Computed values

lanthanum yttrium rhodium germanide LaYRh2Ge4 (space group C2/m), point defect V_Rh^0, 32-atom cell, from the pure elements / GGA-PBEsol / ΔE_f: 2.4 eV
Sr-Rh-Ga compound SrRh4Ga6 (space group P-6m2), point defect Sr_i^0, 33-atom cell, from the pure elements / OFR2 (remark: doubtful: it includes the strain energy of another functional's geometry) / ΔE_f: 4.5 eV